crystal & space group & case & theory & result & experiment \\
\hline
Sr2CdAsSb & Cmc21 & Si substituting for Sb, 1 in 6 & DFT (LDA) & calculated ε(lowest unoccupied) − ε(highest occupied) 0.000 eV & - \\
SiC (010) surface & #38 & film thickness 12.6 Å & r2SCAN+rVV10 & surface energy γ 2.71 J/m² & SiC (hexagonal, P63mc): mean surface energy 3 J/m² \\
Hf2Ti4SiGeO16 & Immm & - & DFT-r2SCAN & cell volume per atom 10.4 Å^3/atom & - \\
NbTaC2 & #2 & - & HSEsol & DOS near EF (about ±0.4 eV) 0.285 states/eV per atom & - \\